Calculated properties

crystal & space group & theory & B0 [GPa] \\
\hline
Co4SiGe3 & Cm & DFT-PBEsol & 179 \\
Ni4Co & C2/m & EAM (force field) & 179 \\
MoGeSi & I4mm & DFT-PBEsol & 198 \\
Mo2Se3Te & Pmm2 & SevenNet-l3i5+D3(BJ) (machine-learned potential) & 45 \\